Crystal, System, Theory, e²qQ/h for ⁶⁹Ga [MHz], Integrated spin magnetization in the atom's Voronoi volume [electrons]
wurtzite gallium nitride, "complex formed by an iron atom occupying a gallium lattice site and an indium atom occupying a gallium lattice site, charge +1, spin 2, about Cs symmetry, nucleus: Ga with 4 N at 1.94 to 1.98 Å, 3.17 Å from the atom with the most spin, mean of 2 alike", r2SCAN on HSE06 geometries, 10.7, 0.010